the LaAuS2 (001) surface in Pmma (11.5 Å thin film) was studied in HISS (remark: doubtful: it includes the strain energy of another functional's geometry), where its surface energy per unit area equals 0.3 J/m². Within DFT-PBEsol, the MnNi3Ga2 (10-10) surface in P-3m1 (14.0 Å thin film) is found to have a net spin moment of 0.7 μB/atom. Within SOGGA, the point defect Bi(Si) in Hf2IrSi2 in C2/m (sublattice concentration 1/12) (remark: doubtful: it includes the strain energy of another functional's geometry) is found to have a substitution energy of 4.1 eV. Within DFT-r2SCAN, the point defect Cd(Al) in MoSi2-type Cr2Al (sublattice concentration 1/9) is found to have a substitution energy of 2.1 eV. In substituting for Mg in Mg2MnO3 in C2/m (1 in 8) was studied in AM05, where its calculated largest E_g near the Fermi energy equals 0.471 eV and its calculated energy gap between occupied and unoccupied states equals 0.000 eV. Within SCAN, the HfTiB4 (100) surface in I-4m2 (8.0 Å thin film) (remark: doubtful: it includes the strain energy of another functional's geometry) is found to have a surface energy per unit area of 3.8 J/m². the CoCuAl (100) surface in P21/m (15.4 Å thin film) was studied in DFT-HSE06, where its work function Φ equals 4.5 eV. The point defect Sn(In)^0 in Zr2InSn in P4/mmm (32-atom supercell) was studied in DFT-r2SCAN, where its electronic DOS in a window of about ±0.4 eV centered on the Fermi energy equals 0.500 states/eV per atom. The point defect P(N) (site 1 of 4) in Hf3N2O3 in Cm (sublattice concentration 1/8) was studied in TM (remark: doubtful: it includes the strain energy of another functional's geometry), where its substitution energy equals 3.8 eV. Within DFT-PBEsol, the point defect Co(Fe) (next to 4 Fe and 8 Pt) in Fe3Pt5 in C2/c (sublattice concentration 1/12) is found to have an electronic DOS in a window of about ±0.4 eV centered on the Fermi energy of 0.868 states/eV per atom, a spin polarization near the Fermi level of -38.25 %, a net magnetic moment of the simulation cell (spin only) of 42.88 μB and a largest local spin magnetic moment μ_spin of 3.093 μB. The point defect Pb(Ga) in V2GaC in P63/mmc (sublattice concentration 1/8) was studied in DFT-r2SCAN, where its electronic DOS in a window of about ±0.4 eV centered on the Fermi energy equals 0.597 states/eV per atom. Within DFT-PBEsol, CaSn2 in R-3m is found to have a bulk elastic modulus of 41 GPa. MgMo2Ni2Rh in I4mm was studied in MACE-MPA-0 (machine-learned potential), where its bulk elastic modulus equals 149 GPa. The point defect V(As)^0 (site 3 of 4) in Al3PAs2 in Pm (48-atom supercell) was studied in optB86b-vdW, where its net magnetic moment of the simulation cell (spin only) equals 0.998 μB and its largest local spin magnetic moment μ_spin equals 0.085 μB. Th2S2SeH2 in R-3m was studied in TASK, where its calculated bandgap energy equals 3.5 eV. Within DFT-r2SCAN, the point defect V(C)^0 in Ta2CN in P-3m1 (32-atom simulation cell, with respect to the elemental phases) is found to have a formation enthalpy of 1.7 eV. The point defect O(i)^0 in CaMg4Rh in Pmma (48-atom supercell) was studied in DFT-r2SCAN, where its maximum atomic displacement in the host lattice equals 0.207 Å. Within TASK, the (110) face of NaO (sodium peroxide) in Cmce (10.7 Å thin film) (remark: doubtful: the cell, or its vacuum, may be too small for this result) is found to have a calculated E_g (direct) of 2.908 eV. Within DFT-HSE06, the point defect Zr(Lu) in LiLuPdGe in F-43m (sublattice concentration 1/8) is found to have a calculated largest E_g near the Fermi energy of 0.596 eV and a calculated energy gap between occupied and unoccupied states of 0.000 eV. The point defect V(C)^0 (site 2 of 5) in NbW3MoC5 in P3m1 (40-atom supercell) was studied in DFT-r2SCAN, where its avg. 1NN radial relaxation around the defect (+ outward, − inward) equals 0.026 Å and its maximum atomic displacement in the host lattice equals 0.053 Å. The (010) surface of La3PSe2 in C2/m (19.1 Å film) was studied in HSE12s (remark: doubtful: it includes the strain energy of another functional's geometry), where its surface energy per unit area equals 1.2 J/m². The point defect V(Al)^0 (site 5 of 5) in InAl5N4P2 in Cm (36-atom supercell) was studied in optB88-vdW, where its electronic DOS in a window of about ±0.4 eV centered on the Fermi energy equals 0.119 states/eV per atom. Ni substituting for Cu (site 2 of 2) in kesterite Cu2ZnGeS4 in I-4 (25% Ni) was studied in vdW-DF-C09, where its net magnetic moment of the simulation cell (spin only) equals 1 μB and its largest local spin magnetic moment μ_spin equals 0.733 μB. Within DFT-r2SCAN, the point defect Zn(Ir)^0 in IrPdZnSn in I-4m2 (32-atom simulation cell, with respect to the elemental phases) is found to have a formation enthalpy of 1.2 eV. Within DFT-HSE06, the point defect C(As) in Al4N2PAs in P3m1 (sublattice concentration 1/4) is found to have an electronic DOS in a window of about ±0.4 eV centered on the Fermi energy of 0.086 states/eV per atom. the TiTa2NbC4 (110) surface in P4/mmm (8.8 Å thin film) was studied in DFT-HSE06, where its electronic DOS in a window of about ±0.2 eV centered on the Fermi energy equals 0.225 states/eV per atom. Within DFT-HSE06, Sc2CoGa in Fm-3m (remark: not the ground state) is found to have a calculated bandgap energy of 0.0 eV. The point defect Cu(Mg) (site 2 of 2) in Mg2Cd2HgS5 in P1 (sublattice concentration 1/6) was studied in rMS-RPBEl, where its calculated largest E_g near the Fermi energy equals 1.184 eV and its calculated energy gap between occupied and unoccupied states equals 0.000 eV. The point defect V(Sb)^0 (site 4 of 4) in In6AlSb7 in I-4m2 (28-atom simulation cell, with respect to the elemental phases) was studied in optB88-vdW (remark: doubtful: it includes the strain energy of another functional's geometry), where its formation enthalpy equals 1.4 eV. The point defect H(i)^0 in Hf3S4Te2 in P-3m1 (36-atom supercell) was studied in DFT (LDA), where its electronic DOS in a window of about ±0.4 eV centered on the Fermi energy equals 0.271 states/eV per atom. Within optB88-vdW, the point defect Pb(Al) in CoAl2 in P4/mmm (sublattice concentration 1/16) (remark: doubtful: it includes the strain energy of another functional's geometry) is found to have a substitution energy of 2.2 eV. Within rVV10, the point defect Li(Ga) in V6IrGa in Pm-3 (sublattice concentration 1/4) (remark: doubtful: it includes the strain energy of another functional's geometry) is found to have a substitution energy of 2.1 eV.